Within DFT (PBEsol), TiNbRu6 (P4/mmm, No. 123) is found to have a volume of 14 A^3/atom. Within MACE-MPA-0 (machine-learned potential), SrAuZnGa (R3m, No. 160) is found to have a volume of 24 A^3/atom.